formula & space group & functional & energy of formation [eV/atom] \\
\hline
tetragonal Ru$_{2}$AlP & P4/mmm & PET-MAD-S 1.6 (machine-learned potential) & -0.62 \\
monoclinic Gd$_{3}$Cu$_{2}$AgO$_{6}$ & C2/m & HSE06 hybrid DFT & -2.36 \\